First-principles data

Q: What does BEEF-vdW give for In6GaAs2PSb4 (space group Cm) (remark: doubtful: it includes the strain energy of another functional's geometry)?
A: The energy of mixing from In6GaAs3Sb4 and In6GaP3Sb4 in the Cm structure is -1.516 meV/atom.